DFT results

PBEsol predicts that the barium strontium chromium oxide BaSrCr₄O₈ (space group P3̄1m) has a net moment of 0.86 μB per atom.

HSE06+D3 gives CO₂-III a lattice constant c of 6.562 Å, a density of 1.606 g/cm³ and a mean distance to the nearest neighbour of 1.162 Å. In the lab, CO2 (solid, Pa-3) shows a density of 1530 kg/m³ (194 K).

BEEF-vdW gives La8W2Te4SeS (space group C2/m) a volume of 32.3 Å³ per atom.

PBEsol gives PdRu6Sn4 (space group P3m1) (at 6 GPa) a density of states within about 0.4 eV of the Fermi level of 0.976 states/eV per atom, a spin polarisation near the Fermi level of -2.51 % and a largest spin moment on one atom of 0.275 μB.

MN12-L predicts that NbIr (space group P4/mmm) (+2% uniaxial strain along [001], other dimensions held) has a reflectance at 589 nm of 55.41 %, a refractive index at 589 nm of 4.427, an extinction coefficient at 589 nm of 3.203, a refractive index at 193 nm of 1.218 and an extinction coefficient at 193 nm of 2.754.

PBEsol predicts that intermetallic RuCo₃NiAg₃ (space group P1) (ordered P1 structure with 47% unlike-atom pairs) has a density of 10.37 g/cm³, a mean distance to the nearest neighbour of 2.470 Å, a lattice constant a of 4.901 Å, a lattice constant b of 5.254 Å and a lattice constant c of 8.833 Å.

LDA predicts that BeTiIrAl (space group F-43m) has a shear modulus (Hill average) of 76.89 GPa, a Young's modulus (Hill average) of 204.5 GPa, an elastic constant C11 of 241.2 GPa, an elastic constant C12 of 180.0 GPa and an elastic constant C44 of 139.9 GPa.

HSE06+D3(BJ) gives C3H9In (space group P42/n) (at 1.5 GPa) (remark: doubtful) a hole mass (harmonic mean over directions) of 4.532 m_e.